## Ga₂PtLa₆ (space group #189)
DFT (r2SCAN) results
nearest-neighbour La–Pt distance: 3.07 Å
nearest-neighbour La–Ga distance: 3.12 Å

## C16H28Co2N2O22P4 (space group P-1)
r²SCAN+rVV10 results
C 2p orbital occupancy per atom: 2.5
centroid of the occupied C 2p PDOS (E_VBM = 0): -6.47 eV
P 3p orbital occupancy per atom: 1.3
centroid of the occupied P 3p PDOS (E_VBM = 0): -7.06 eV
O 2p orbital occupancy per atom: 4.9
centroid of the occupied O 2p PDOS (E_VBM = 0): -5.09 eV

## Co₃Fe (space group #225)
DFT (r2SCAN) results
reflectivity at 450 nm: 50 %
reflectivity at 550 nm: 57 %
reflectivity at 633 nm: 55 %
reflectivity at 650 nm: 54 %

## AgNb2F12 (space group P-1)
r²SCAN+rVV10 results
C24: 3.9 GPa
C25: -1.3 GPa
C26: 4.0 GPa
C34: 0.8 GPa
C35: -0.5 GPa
C36: -3.2 GPa

## InKSiSe₂S (space group #12)
r²SCAN+rVV10 results
electron effective mass along b: 0.75 m_e
electron effective mass me* at 11° from a: 0.91 m_e
electron m* at 11° relative to the a–b plane normal: 2.4 m_e

## Ti₄ZrS₈ (space group #166)
DFT (r2SCAN) results
Drude plasma energy ħΩ_p: 2.84 eV
rms electron group velocity at EF: 3.32 ×10⁵ m/s
ρ0 × λ: 23.0 ×10⁻¹⁶ Ω m²
ħω_p,min: 2.10 eV
maximum plasma energy ħω_p: 3.14 eV
figure of merit ρλ along the optimal transport axis: 18.9 ×10⁻¹⁶ Ω m²

## Au₂Pt₇La₃ (space group #166)
DFT (r2SCAN) results
volume per atom: 19.8 A^3/atom

## AlAuHf₂ (space group #123)
DFT (r2SCAN) results
density of states at the Fermi level: 0.76 per eV per atom